Computed values

According to transition-state theory on r²SCAN+rVV10, the reaction O-H* + Hf(NEtMe)4 → O-Hf(NEtMe)3* + HNEtMe (Hf(NEtMe)4 = tetrakis(ethylmethylamido)hafnium) at a full inhibitor layer of bis(dimethylamino)dimethylsilane (bound by SiMe2(NMe2)2 + H* → SiC4H12N* + C2H7N; 1.7 per nm²), less one molecule per cell, on a-HfO2 with a surface OH coverage of 6.7 per nm² (1.19 nm² periodic slab, gas held at 10 Pa) (remark: not checked against measurements; one patch of a glass that a learned potential made; other bonds change too; with estimated vibrations) has a log10 of the rate constant of the reverse reaction in s⁻¹ at 250 °C of 13.0 and a log10 of the reaction probability at 250 °C of 0.0.
At the rev-vdW-DF2 level, Sb_Al in Al(111) (site depth 2.4 Å) shows a signed vertical distance of Sb above the clean slab's top atoms of -2.32 Å, an off-center displacement of Sb of 0.07 Å, a shortest Sb–Al distance of 2.92 Å, a net charge on antimony (Bader partitioning) of -1.16 e and a maximum displacement of the host atoms of 0.18 Å.
At the HISS level, a dangling bond on Si bonded to three Si atoms near the interface of nitrogen-incorporated SiO2 on Si(001) (1.4 Å on the silicon side of interface no. 1) (remark: one site in one model; the same calculation in HSE06 failed its lab check) shows a (+1/0) charge transition level above the Si VBM of 0.03 eV and a (0/-1) charge transition level above the Si VBM of 1.16 eV.
At the RPBE level, a single Ru adatom on the Cu(111) surface whose outermost layer is one-quarter Ag (remark: not checked against measurements; the added element's arrangement is assumed) shows a hopping barrier along the easiest diffusion direction of 0.534 eV and an exchange diffusion barrier with a surface atom of 0.763 eV.
According to PBEsol ΔSCF on r²SCAN+rVV10 geometries, a C atom (in C4H10Ga; bonded to 2 H, C and Ga, and to Mo of the surface) of reacted GaEt3 (split into C4H10Ga (on Mo) and C2H5 (on Mo)) on clean Mo(110) (coverage 0.89 × 10¹⁴ cm⁻²) (remark: its lab check passed, but had no case like this; other products may be lower) has a C 1s core-level binding energy (CLBE, Fermi-level reference, aligned to one measured peak) of 283.83 eV.
At the B2GP-PLYP-D3(BJ)//ωB97X-D3(BJ) level, gas-phase SiHClBr2 fragmenting into SiClBr2 and atomic hydrogen (remark: not checked against measurements) shows a bond dissociation energy at 0 K of 3.68 eV.
At the r²SCAN with HSE06 band edges level, a W_{In} center in monoclinic InAl7N8 in No. 8 (alloy with ordered site occupancies) (remark: spin-orbit coupling matters here, and is left out; less sure for a partly filled d or f shell; a charge may not be stable; the host's gap may be too narrow) shows an E(-/0) - E_VBM of 4.47 eV and an E_CBM - E(-/0) of 0.06 eV.
According to r²SCAN+rVV10, a C atom (in C7H6O; bonded to 3 C) of reacted benzaldehyde (inserted into a surface Si-N bond) on amorphous Si3N4 with NH2 and NH surface densities of 4.3 and 4.3 nm⁻², respectively (coverage 0.86 × 10¹⁴ cm⁻²) (remark: one small patch, and a learned potential made the glass; the surface is metastable, as it has a lower form; other products may be lower) has a minimum bond distance r_min(C–C) of 1.39 Å, a longest C–C bond length of 1.51 Å and a height above the topmost non-hydrogen atom of the adsorbate-free surface of 0.7 Å.
According to DFT (r2SCAN), Hf0.5Zr0.5O2:Sc (6.25 cat%) in the monoclinic P21/c phase with compensating V_O on 1.56% of sites (coherent with the (111) plane of the polar phase at +1% biaxial strain, in its own most stable orientation, one SQS supercell (Hf15Zr15Sc2O63)) (remark: not checked against measurements) has an orientationally averaged static dielectric constant, clamped cell of 19.7, a clamped static out-of-plane κ for a long axis about 55° and a 2-fold axis about 55° to the film normal, the normal lying in the obtuse angle of 20.6, an orientationally averaged ε∞ of 4.82, a lowest principal clamped static permittivity ε^S of 17.2, an intermediate principal value of the clamped static dielectric tensor of 20.6 and a highest principal static relative permittivity at constant strain of 21.3.
At the HSE06-D3(BJ)//r²SCAN+rVV10 level, the reaction Zr* + F* + CF3COOH(g) → Zr(CF3COO)* + HF(g) at a top Zr atom (originally bonded to 6 F) on β-ZrF4(100) (1.54 nm² cell) (remark: not checked against measurements) shows a reaction energy for uptake of the ligand of -0.37 eV.
At the ωB97M-V//r²SCAN+rVV10 level, the reaction H* + H* → H2(g) (recombinative desorption) at two bonded surface atoms (Ga-H and N-H) on otherwise clean GaN(10-10), with one Al atom in the nearest like top site that isn't bonded to the site (in-plane supercell area 1.32 nm²) (remark: r2SCAN+rVV10 missed its lab check on barriers) shows an activation barrier of 2.69 eV and a reverse activation barrier measured from the adsorbed final state of 0.83 eV.
According to transition-state theory on optB88-vdW//r²SCAN+rVV10, (cyclopentadienyl)tris(dimethylamido)hafnium adsorbed on a full inhibitor layer of 1,3-dimethylimidazol-2-ylidene (bound by IMe → C5H7N2* + ½ H2; 3.4 per nm²), less one molecule per cell, on bare W(110) (1.48 nm² cell) (remark: not checked against measurements; its electronic state is in doubt; with estimated vibrations) has an Arrhenius Ea for molecular desorption at 250 °C of 1.05 eV, a log10[k_des,mol (s⁻¹)] at 150 °C of 6.5, a log10[k_des,mol (s⁻¹)] at 250 °C of 9.0 and a log10[k_des,mol (s⁻¹)] at 350 °C of 10.6.
According to RPBE, a single Mo adatom on the Mo/Co(0001) surface alloy with 25% Mo in the top layer (remark: the same calculation in r2SCAN+rVV10 missed its lab check on metal adatoms; the added element's arrangement is assumed) has an E_ads (vs. isolated atom, negative = bound) of -4.197 eV.
According to hybrid DFT (HSE06), a Mg_{Si} center in silicon (total magnetic moment 2 μB for q = 0 and 1 μB for q = -1) (remark: the spin is unsure; the carrier changes its orbital on the way; from an extrapolated curve; such barriers missed their lab check, and real ones can be far lower) has a classical thermal barrier for hole capture from the 1D configuration-coordinate model, starting charge state -1 of 0.41 eV.
According to rev-vdW-DF2 on r²SCAN+rVV10 geometries, one CO molecule in amorphous SiO2 of ordinary density, built by bond switching (at one cell's lowest site, centred 3 Å from the nearest atom of the undisturbed glass, closest contact C to O 2.97 Å) (remark: not checked against measurements; the glass is a bond-switching model) has an E(host + dissolved gas) − E(host) − E(free gas) of -0.27 eV.
At the rev-vdW-DF2 level, the band of the O-C stretch of CH3 bonded to O (mixed with the bend of OH bonded to two Al and Hf; one mode per cell) at the reacting site after the step O-H* + Hf(MeCp)2Me(OMe) → O-Hf(MeCp)2(OMe)* + CH4 on hydroxylated alpha-Al2O3 (0001) carrying 15.3 × 10¹⁴ bridging OH/cm² (1.4 nm² per periodic cell) (remark: such values missed their lab check in r2SCAN+rVV10; the product may have lower forms) shows a vibrational frequency in the harmonic approximation of 1100 1/cm.
According to ωB97M-V/SMD//B3LYP-D4, the aqueous cleavage of the Si-O bond of SiH2(SiH3)-OH (a cluster model of silicon) by HF with H3O⁺ (with 3 extra water molecules treated explicitly, 1 mol L⁻¹ preassembled etchant, via an associative pathway) (remark: this method missed its lab check) has an electronic part (gas phase) of the Gibbs activation barrier at 25 °C of -17.8 kJ mol⁻¹, a continuum solvation term of the activation Gibbs energy ΔG‡ at 25 °C of 6.5 kJ mol⁻¹, a zero-point correction to the Gibbs free energy barrier at 25 °C of 6.9 kJ mol⁻¹, a thermal enthalpy part of the Gibbs energy barrier at 25 °C of 0.2 kJ mol⁻¹ and an activation entropy term −TΔS‡ at 25 °C of 49.9 kJ mol⁻¹.
According to ωB97X-D3(BJ), an intermediate in the gas-phase ligand-exchange reaction MoI4 + AlH3 → MoHI3 + AlH2I (triplet, with both the old and the new bonds, off the path) has an Al–I distance (bond formed in the reaction) of 2.63 Å and a Mayer bond order (MBO) of the Al–I bond created during the reaction of 0.56.
At the r²SCAN ΔSCF on r²SCAN+rVV10 geometries level, a surface O atom (bonded to Ga and In; accepting an H bond from N; 0.4 Å below the adsorbate-free surface's top heavy atom) beside reacted Ta(NMe2)5 (turned into C10H31N5Ta (with H from the slab, on Ga and O)) on amorphous InGaZnO4 surface at a coverage of 6.9 OH per nm² (coverage 0.86 × 10¹⁴ cm⁻²) (remark: its lab check passed, but had no case like this; one small patch, and a learned potential made the glass; the surface is metastable, as it has a lower form; other products may be lower) shows a BE(O 1s) relative to E_vac of the surface prior to adsorption (single-line experimental calibration) of 534.26 eV, a XPS chemical shift of O 1s from the substrate component of -0.29 eV, an initial-state contribution to the substrate-referenced oxygen 1s binding-energy shift of -0.50 eV and a final-state (screening) contribution to the O 1s binding energy shift from the substrate line of 0.21 eV.
According to transition-state theory on PBEsol, Ru adatom on Ru(0001) at a B step with a triangular microfacet and In at every third edge site (remark: the same calculation in r2SCAN+rVV10 missed its lab check on barriers; the adatom is metastable, as it's lower once it enters or rearranges the surface; functionals disagree on its spin; the added element's arrangement is assumed) has a per-path rate constant for adatom hopping on the terrace at 25 °C of 0.0049 s⁻¹, a per-path rate constant for adatom hopping on the terrace at 100 °C of 4.7 s⁻¹, a per-path rate constant for adatom hopping on the terrace at 250 °C of 12000 s⁻¹ and a per-path rate constant for adatom hopping on the terrace at 400 °C of 910000 s⁻¹.
At the r²SCAN+rVV10 level, the reaction HF(g) → F(surface) + 1/2 H2(g) on initially bare CoSi2(111), ending in a Si-Co-Si trilayer, after adsorbing 0.9 F per nm² (1.10 nm² slab cell) (remark: not checked against measurements) shows an average reaction energy from zero to this coverage of -1.27 eV.
At the hybrid DFT (HSE06) level, Pt5Ga3 in Cmmm (r2SCAN structure, axes c < a < b) (remark: the lattice has imaginary phonons at 295 K in one or more functionals) shows a ρ₀λ product along a (constant mean free path approximation) of 10.1 ×10⁻¹⁶ Ω m², a product of bulk resistivity and electron mean free path for current along b, with constant mean free path of 29.7 ×10⁻¹⁶ Ω m², a product of bulk resistivity and electron mean free path for current along c, with constant mean free path of 13.7 ×10⁻¹⁶ Ω m² and a resistivity scaling figure of merit ρλ (constant-λ approximation, from orientation-averaged σ) of 14.6 ×10⁻¹⁶ Ω m².
At the PW6B95-D3(BJ)//ωB97X-D3(BJ) level, the gas-phase silylation HfF4 + SiH2Cl2 → Hf(SiHCl2)F3 + HF (remark: not checked against measurements; the saddle lies below the separated products) shows an enthalpy of the singlet transition state relative to the separated reactants at 298 K of 193.3 kJ mol⁻¹.
According to PBE0-D4//rev-vdW-DF2, gaseous AlC6H16N in the saturated vapor over solid Al2(NiPr2)2H4 (crystalline molecular solid, C2/c symmetry, primitive-cell Z = 2) (remark: the same calculation in rev-vdW-DF2 missed its lab check on differences between like compounds; melting and decomposition are ignored; this method overstates metal-organics' vapor pressures, on average over tenfold; a very soft mode may overstate the entropy and pressure) has a vapour-phase mole fraction at the temperature where the vapour pressure reaches 1 Torr of 4.2e-07.